First-principles data

AgInSn₂ in P4/mmm by MACE-MPA-0 (machine-learned potential) => mean atomic volume 25.3 A^3/atom
GaSBr in Pmn21 by DFT-LDA => theoretical maximum bandgap in the neighbourhood of the Fermi energy 1.954 eV, theoretical energy separation between the highest filled and lowest empty states 1.954 eV
Ba₂Ag in P3̄m1, (101̄0) surface, t_film = 12.3 Å by r2SCAN+SOC => E_vac − EF 2.26 eV
CaTaAs₂ in R3̄m, Ba substituting for Ca (Ba(Ca)), 1 out of 7 by GGA-PBEsol => ΔE_sub 0.66 eV